binary-encounter-Bethe (BEB) theory on G0W0 levels//ωB97X-D3(BJ) run on gaseous Pt(acac)2, name: bis(acetylacetonato)platinum (remark: not checked against measurements) finished: ionization rate constant Kiz for Maxwellian electrons at Te = 2 eV = 1.6e-15 m³/s, ionization rate constant Kiz for Maxwellian electrons at Te = 3 eV = 1.1e-14 m³/s, ionization rate constant Kiz for Maxwellian electrons at Te = 5 eV = 5.9e-14 m³/s, ionization rate constant Kiz for Maxwellian electrons at Te = 10 eV = 2.8e-13 m³/s
DFT (r2SCAN) run on amorphous In-Ga-Zn oxide (In:Ga:Zn = 3:1:2), O atom (bonded to 2 In and 1 Zn; to 3 In and 1 Zn without the defect; 2.45 Å from the defect) at an O vacancy (charge +2; the missing O was bonded to 3 In; nearest metals In at 2.5 Å, In at 2.6 Å, In at 3.0 Å, Zn at 3.2 Å and Zn at 3.4 Å) (remark: not checked against measurements; a learned potential made the glass; without the cell's charged background, about 0.2 eV higher per unit of positive charge; with the core hole its sign may differ) finished: initial-state O 1s core-level binding energy shift relative to the O average in the defect-free film = 0.08 eV, initial-state O 1s core-level binding energy shift relative to the same atom in the defect-free structure = 0.03 eV
r2SCAN-D4//ωB97X-D3(BJ) run on reactant complex of the gas-phase ligand exchange Ru(Me-amd)2(CO)2 + BCl3 → Ru(Me-amd)Cl(CO)2 + BCl2N(C(CH3)(NCH3))(CH3), singlet; Me-amd: N,N'-dimethylacetamidinate (remark: not checked against measurements) finished: H − H(separated reactants) at 298 K = -101.9 kJ/mol
r2SCAN+rVV10 on rev-vdW-DF2 geometries run on bare Al(111) surface, ordered monolayer of the carboxylic acid C12H22O2 (R-COOH → RCOO* + ½ H2, R = undec-10-enyl), 3.63 × 10¹⁴ molecules/cm², 1 per cell (remark: this kind of calculation missed its lab check; such changes were mostly too negative; a thicker slab binds a little more weakly) finished: ΔWF upon coating = -1.41 eV
DFT (r2SCAN) run on amorphous Ga-Zn oxide (Ga:Zn = 1:5), O atom (bonded to 1 Ga and 2 Zn; 3.14 Å from the defect) at an O vacancy holding one H (charge -1; as H on metal; the missing O was bonded to 4 Zn; nearest metals Zn at 1.9 Å, Zn at 2.0 Å, Zn at 2.1 Å, Zn at 2.2 Å and Zn at 3.4 Å) (remark: not checked against measurements; a learned potential made the glass; it may ionize in a larger cell; metals trap two of the electrons, and in HSE06 such forms are almost never as stable as charge +1; without the cell's charged background, about 0.2 eV higher per unit of positive charge; with the core hole its sign may differ) finished: initial-state O 1s core-level binding energy shift relative to the O average in the defect-free film = -0.37 eV, initial-state O 1s core-level binding energy shift relative to the same atom in the defect-free structure = 0.01 eV
HISS run on zinc-blende gallium arsenide, vacancy–boron defect pair (v_As–B_Ga), total spin moment of 0 μB in the +3 charge state and 1 μB in the +2 charge state (remark: one charge is never the lowest (negative U); such values missed their lab check) finished: luminescence band width at 0 K for capture of an electron by the defect with charge +3 = 0.08 eV
LC-ωPBE-D3(BJ)/SMD//B3LYP-D4 run on aqueous-phase reaction of OH⁻ with Si(SiH3)2(OH)-SiH3 (Si cluster model) that breaks the Si-Si bond, explicit solvation by 4 further H2O, 1 mol dm⁻³ etchant, by an associative mechanism (remark: this method missed its lab check; the change with temperature is unreliable) finished: log₁₀(k_TST/s⁻¹) per bond (80 °C, [etchant] = 1 M) = 4.6
PBEsol ΔSCF on r2SCAN geometries run on hexagonal lanthana (P-3m1, trigonal), copper dopant on a lanthanum site (Cu_La), charge -2, atom: O with 1 Cu at 1.85 Å and 3 La at 2.39 to 2.46 Å, 1.8 Å from the defect (remark: such values missed their lab check) finished: O 1s core-level shift relative to the same site in the perfect crystal = 0.23 eV, O 1s BE shift referenced to the mean over O sites in the pristine host = 0.36 eV
harmonic transition-state theory on RPBE//rev-vdW-DF2 run on the reaction EtCpH* → (EtCp)* + H* on Ni/Si-terminated NiSi(111) precovered with 1.9 (EtCp) per nm², 1.54 nm² cell, EtCpH: 1-ethylcyclopentadiene (remark: the reactant is unbound in this method, so this means little) finished: log₁₀ of the forward rate constant kf (s⁻¹) at 200 °C = 11.0, log₁₀ of the forward rate constant kf (s⁻¹) at 300 °C = 11.5, log₁₀ of the forward rate constant kf (s⁻¹) at 400 °C = 11.9
RPBE ΔSCF on r2SCAN+rVV10 geometries run on clean Cu(100) surface, N atom (in NH2; bonded to 2 H, and to 2 Cu of the surface; one of 2 alike) of the adsorbed product of the step N2H4 → NH2* + NH2* (N2H4 dissociates at its N-N bond), coverage = 0.99/nm2 (remark: the product may have lower forms) finished: N 1s BE (vs. EF, one-point calibration to experiment) = 397.67 eV
LAK on r2SCAN geometries run on SiGe:O (F-43m, N_O = 3.7×10²⁰ cm⁻³, 1.56% of Si sites), non-SOC calculation, atomically ordered alloy, regular array of charge-neutral dopants, local symmetry 3m, undoped lattice constants from r2SCAN (remark: not checked against measurements; another form is close in energy, and other methods may prefer it) finished: root-mean-square matrix element for electron scattering by dopants, multiplied by the cell volume, at wavevector transfer 0.57 Å⁻¹ and 0.04 eV from the band edge = 46 eV Å³
hybrid DFT (HSE06) run on O vacancy with 2 H atoms added near the interface between orthorhombic Hf0.5Zr0.5O2(100) and amorphous Al2O3, depth in a-Al2O3 = 0.0 Å, relative to interface 1 (remark: one site in one model; a lower structure may be missing; not checked against measurements) finished: −ΔE for the capture of 2 free H atoms, with q = +2 before and after capture = 4.96 eV